formula; case; theory; remark; free-electron count per dopant
InGaZnO4 (space group R3m) doped with 1.4×10²¹ cm⁻³ P on 11.1% of the Ga sites; layered Ga/Zn ordering, periodically repeated neutral impurities of Cs symmetry, r2SCAN lattice of the pure host crystal, spin-orbit coupling not included; LAK on r2SCAN geometries; "not checked against measurements; another form is close in energy, and other methods may prefer it"; 2
BP (F-43m) with 3.12% of the P atoms replaced by Se (1.3×10²¹ cm⁻³); neutral dopants arranged periodically, fixed undoped r2SCAN cell, without spin-orbit interaction; TASK on r2SCAN geometries; not checked against measurements; 1
InGaZnO4 (space group R3m) doped with 1.4×10²¹ cm⁻³ Re on 11.1% of the Zn sites; crystal with Ga and Zn in separate layers, ordered array of neutral dopants, lattice fixed at undoped r2SCAN, site symmetry 1, no SOC; HSE06 on r2SCAN geometries; "not checked against measurements; another form is close in energy, and other methods may prefer it; one dopant per cell can't show mixed charge states"; 1
Cl-doped CdTe (F-43m, 9.0×10²⁰ cm⁻³, 6.25% of Te sites substituted); periodic impurity array (q = 0), undoped r2SCAN+rVV10 latt. params., w/o SOC; DFT-r2SCAN; not checked against measurements; 1
S-doped BP (F-43m, 6.7×10²⁰ cm⁻³, 1.56% of P sites substituted); neutral dopants arranged periodically, fixed undoped r2SCAN cell, without spin-orbit interaction; DFT-r2SCAN; not checked against measurements; 1
cubic SrTiO3 (Pm-3m) with Ta on 6.25% of the Ti sites (1.0×10²¹ cm⁻³); periodic array of neutral dopants, at the undoped r2SCAN lattice, no spin-orbit coupling; DFT-r2SCAN; "not checked against measurements; forms that distort the whole host were lower"; 1
BP (F-43m) with Te on 6.25% of the P sites (2.7×10²¹ cm⁻³); periodic array of neutral dopants, at the undoped r2SCAN lattice, no spin-orbit coupling; LAK on r2SCAN geometries; not checked against measurements; 1
Ge-doped BP (F-43m, 6.7×10²⁰ cm⁻³, 1.56% of B sites substituted); neutral dopants arranged periodically, fixed undoped r2SCAN cell, without spin-orbit interaction; DFT-r2SCAN; not checked against measurements; 1